First-principles data

When H$_{2}$SeO$_{4}$ (No. 19) (-0.5% axial strain in the [010] direction) is calculated with rev-vdW-DF2, the strain energy is 0.096 meV atom⁻¹ and the uniaxial stress (tension positive) is -0.192 GPa.
We ran PET-OMat-S+D3(BJ) (machine-learned potential) on Hg$_{2}$ZnTe$_{3}$ (No. 5) (ε = +1% along [100], all other strain components zero) and found that its strain energy is 0.543 meV atom⁻¹ and its uniaxial stress (tension positive) is 0.600 GPa.
When half-Heusler ScPdSb (F-43m) (+2.25% biaxial strain in the (110) plane) is calculated with DFT-PBE, the strain energy is 11.27 meV atom⁻¹ and the average in-plane stress (tensile positive) is 3.592 GPa.
When ordered In0.5Ga0.5AlO3 (Cm) (ε_biax = +1.5% in the (100) plane) is calculated with SevenNet-l3i5 (machine-learned potential), the strain energy is 3.907 meV atom⁻¹ and the average in-plane stress (tensile positive) is 3.699 GPa.
When Mg$_{5}$Zn$_{2}$O$_{7}$ (No. 166) (-2.25% axial strain in the [11$\bar{2}$0] direction) is calculated with rigid-ion Morse (force field), the strain energy is 4.139 meV atom⁻¹ and the uniaxial stress (tension positive) is -6.369 GPa.
When hcp Cu (P63/mmc) (+2.4% biaxial strain in the (11-20) plane) is calculated with ADP (force field), the strain energy is 8.182 meV atom⁻¹ and the average in-plane stress (tensile positive) is 4.619 GPa.
When GeSiCSn (No. 31) (-1% axial strain in the [001] direction) is calculated with PBEsol+D3(BJ), the strain energy is 0.677 meV atom⁻¹ and the uniaxial stress (tension positive) is -1.157 GPa.
When Sr$_{2}$TiSnO$_{6}$ (No. 225) (ε = +3% along [110], all other strain components zero) is calculated with PET-OMat-S (machine-learned potential), the strain energy is 9.535 meV atom⁻¹ and the uniaxial stress (tension positive) is 7.539 GPa.
We ran DFT-PBEsol on Y$_{2}$Sc$_{3}$N$_{5}$ (No. 12) (+3% isotropic strain within the (100) plane) and found that its strain energy is 27.46 meV atom⁻¹ and its average in-plane stress (tensile positive) is 11.34 GPa.
We ran DFT-PBEsol on K$_{2}$Sr$_{3}$La$_{2}$O$_{7}$ (No. 71) (+1.2% axial strain in the [100] direction) and found that its strain energy is 0.892 meV atom⁻¹ and its uniaxial stress (tension positive) is 1.418 GPa.
When Cs$_{4}$ZrSnI$_{12}$ (No. 166) (+0.75% isotropic strain within the (11$\bar{2}$0) plane) is calculated with DFT-PBE, the strain energy is 0.197 meV atom⁻¹ and the average in-plane stress (tensile positive) is 0.098 GPa.
We ran MACE-MPA-0 (machine-learned potential) on NaBa$_{3}$BiO$_{6}$ (No. 167) (-2% axial strain in the [1$\bar{1}$00] direction) and found that its strain energy is 1.949 meV atom⁻¹ and its uniaxial stress (tension positive) is -1.725 GPa.
When CaPdF$_{6}$ (No. 148) (-3% isotropic strain within the (0001) plane) is calculated with DFT-PBEsol, the strain energy is 3.304 meV atom⁻¹ and the average in-plane stress (tensile positive) is -0.809 GPa.
We ran PET-OMAD-S (machine-learned potential) on Pb3SnSeTe3 (P4/mmm) (+1% uniaxial strain along [110], other dimensions held) and found that its strain energy is 1.078 meV atom⁻¹ and its uniaxial stress (tension positive) is 1.071 GPa.
When TiNbCo$_{4}$ (No. 216) ((110)-plane biaxial strain: +3%, cell clamped out of plane) is calculated with PET-MAD-S 1.6 (machine-learned potential), the strain energy is 30.14 meV atom⁻¹ and the average in-plane stress (tensile positive) is 12.70 GPa.
We ran revPBE on an atomically thin sheet of PtSe$_{2}$ (in-plane strain: +4.8%, biaxial) and found that its strain energy is 47.77 meV atom⁻¹ and its mean in-plane 2D stress (positive = tensile) is 3.499 N/m.